First-principles data

DD-RSH-CAM run on As2Se3 (space group C2/m), Si on Se's site, on the 4i site with 3 As neighbours at a mean 2.64 Å finished: d_min(Si–Se), q = 0 = 2.37 Å, silicon displacement from the lattice site in the 0 charge state = 0.84 Å, d_min(Si–As), q = -2 = 2.41 Å, silicon displacement from the lattice site in the -2 charge state = 0.20 Å
r2SCAN run on amorphous In-Ga-Zn-O (In:Ga:Zn = 2:1:1), O atom (bonded to 3 In and 1 Zn; 3.37 Å from the defect) at interstitial H (charge -1; as H on metal; nearest metals In at 1.7 Å, Zn at 2.3 Å, Ga at 3.0 Å, In at 3.4 Å and In at 3.4 Å) (remark: not checked against measurements; a learned potential made the glass; usually not the lowest form at this charge; without the cell's charged background, about 0.2 eV higher per unit of positive charge; with the core hole its sign may differ) finished: initial-state O 1s core-level binding energy shift relative to the O average in the defect-free film = -0.67 eV, O 1s binding energy shift in the initial-state approximation, relative to the same atom without the defect = -0.21 eV
ωB97M-V//ωB97X-D3(BJ) run on the gas-phase dissociative electron attachment e⁻ + MoOCl(NEtMe) → MoO(NEtMe)⁻ + Cl (remark: not checked against measurements; a ground state's spin is unsure) finished: thermodynamic energy threshold E_thr at 0 K = 3.63 eV
r2SCAN ΔSCF on r2SCAN+rVV10 geometries run on bare, unpassivated (0001) surface of the α polymorph of Al2O3, Si atom (bonded to 2 H and 2 N, and to O of the surface) of intact adsorbed SiH2(NEt2)2, adsorbed at a surface density of 0.73 × 10¹⁴ per cm² (remark: not checked against measurements; partly dissociated, with a bond stretched by over 18%) finished: core-level Si 2p3/2 binding-energy shift (relative to Si bonded to 2 H and 2 N in gaseous SiH2(NEt2)2) = 0.36 eV, initial-state part of the Si 2p3/2 shift (relative to Si bonded to 2 H and 2 N in gaseous SiH2(NEt2)2) = 1.38 eV, final-state (screening) part of the Si 2p3/2 shift (relative to Si bonded to 2 H and 2 N in gaseous SiH2(NEt2)2) = -1.02 eV
RPBE on rescaled r2SCAN geometries run on molybdenum phosphide (MoP) (space group No. 187), free-standing (11-20) nanofilm (thickness 0.49 nm), 3-layer slab (remark: this method missed its lab check on elements' work functions) finished: WF = 4.61 eV
optB88-vdW//r2SCAN+rVV10 run on bare Ru(0001) slab, reaction HfCl4 → HfCl3* + Cl* at a full inhibitor layer of methanesulfonic acid (bound by MeSO3H → CH3SO3* + ½ H2; 5.7 per nm²), lateral cell area: 1.57 nm² (remark: not checked against measurements; a product has no bond to the surface, and might desorb; includes a rearrangement of the surface; the inhibitors move aside, over an unknown barrier) finished: adsorbed-product state energy with respect to the isolated reactants = -0.98 eV
r2SCAN+rVV10 with PBEsol's Born charges and ε∞ run on anatase cell of 12 TiO2 units in which aluminum replaces 4 of the titanium atoms and 2 oxygen atoms are missing, lowest-energy configuration found, relaxed to zero stress, space group C2/c, parent anatase axes with a ≤ b, single domain at 0 K and constant strain (remark: this method missed its lab check) finished: min. principal dielectric constant (static) = 13.9, intermediate principal static dielectric constant = 15.4, max. principal static k-value = 19.1
r2SCAN+rVV10 on r2SCAN geometries run on interstitial Ga atom in fluorinated silicate glass (SiOF) containing 7% F, total charge +3, E_F halfway between the band edges, sample mean over cells with the metal at each cell's lowest-energy site (remark: not checked against measurements; the glass is a bond-switching model) finished: solution energy referenced to bulk Ga = 7.36 eV, solution energy relative to an isolated Ga atom = 4.33 eV
BEEF-vdW on rescaled rev-vdW-DF2 geometries run on Hf in place of one Ni atom 0.5 Å below the Ni/Si-terminated NiSi(111) surface, axes b < a < c (remark: the same calculation in rev-vdW-DF2 missed its lab check on pure metals; metastable, as a structure with a displaced host atom lies lower; reference state: metastable, as a structure with a displaced host atom lies lower) finished: energy change on moving the impurity to this site from an equivalent site 4.0 Å below the surface = -1.58 eV
HSE06 run on diamond cubic Si, substitutional N atom, charge state 0, 1 unpaired spin, N displaced from the lattice site (remark: from a small supercell, whose images affect the defect strongly) finished: d(N–Si) for the 3 closest Si neighboring N or its starting site = 1.85 Å, N–Si bond-stretching force constant k (3 closest Si among the neighbours of N and of its original site) = 8.4 eV/Å², N–Si distance (4th nearest Si among the neighbors of N and of its original site) = 3.12 Å, k_stretch(N–Si) for the 4th closest Si to N among those adjacent to it or to its initial site = 0.4 eV/Å²
HSE06 on r2SCAN geometries run on amorphous In-Ga-Zn oxide (In:Ga:Zn = 5:1:6), O atom (bonded to 2 In and 2 Zn; 3.71 Å from the defect) at interstitial H (charge +1; as a hydroxyl; nearest metals Zn at 2.3 Å, In at 2.4 Å, In at 2.5 Å, Zn at 2.6 Å and In at 3.0 Å) (remark: such values missed their lab check; a learned potential made the glass) finished: oxygen-17 quadrupolar coupling C_Q = 1.49 MHz
LAK on r2SCAN geometries run on amorphous GaZnO_x (Ga/Zn = 1/1), Zn atom (neighbours O at 1.89, 1.95, 1.95 and 2.11 Å; nearest metal Zn at 2.81 Å; 2.24 Å from the defect) at an O vacancy (charge +2; the missing O was bonded to 1 Ga and 3 Zn; nearest metals Ga at 2.1 Å, Zn at 2.2 Å, Zn at 2.2 Å, Zn at 2.2 Å and Ga at 3.0 Å) (remark: such values missed their lab check; a learned potential made the glass; includes a lasting rearrangement of the glass) finished: ⁶⁷Zn C_Q = 28.7 MHz, η (EFG) = 0.44